When InSi (space group P-3m1) is calculated with r²SCAN, the average volume per atom is 23.0 A^3/atom.